Calculated properties

Crystal  Space group  Case  Functional  Remark  Result
γ-Ti3O5  C2/c  +1.5% shear strain between [010] and [100]  DFT-PBEsol  doubtful: the average over energy may be far from the value at the Fermi level itself, and can even change the other way  density of states N(E) averaged over approximately EF ± 0.4 eV 0.705 states/eV per atom
intermetallic Cu3Ag6In2  C2/m  constrained to the Au3Ag6In2 lattice  AM05  -  density of states N(E) averaged over approximately EF ± 0.4 eV 0.296 states/eV per atom
zirconium telluride (Zr3Te)  I-4  -  WC  -  density of states N(E) averaged over approximately EF ± 0.4 eV 0.831 states/eV per atom
intermetallic MoMnPt4Al2  P4mm  -  AM05  -  density of states N(E) averaged over approximately EF ± 0.4 eV 0.828 states/eV per atom; maximum spin magnetic moment on a single atom 3.544 μB
intermetallic PtCu6Al7  P2/m  -  DFT (LDA)  -  density of states N(E) averaged over approximately EF ± 0.4 eV 0.280 states/eV per atom
Cu6InO8  Fm-3m  -  DFT (LDA)  -  density of states N(E) averaged over approximately EF ± 0.4 eV 0.455 states/eV per atom
Fe5B2Si  I4/mcm  at 9 GPa  DFT-PBEsol  -  density of states N(E) averaged over approximately EF ± 0.4 eV 0.934 states/eV per atom; spin polarisation of the electronic states near the Fermi level -39.14 %; maximum spin magnetic moment on a single atom 1.751 μB
SnGeSi4  P-3m1  -  DFT-PBEsol  -  density of states N(E) averaged over approximately EF ± 0.4 eV 0.142 states/eV per atom